* WHfSTe$_{3}$ (P3m1), on the lattice of WMoSTe3: optB88-vdW computed band gap 0.0 eV
* Mn$_{2}$AsPS$_{6}$, ultrathin sheet, +3% biaxial strain in its plane: HSE06 computed band gap 0.0 eV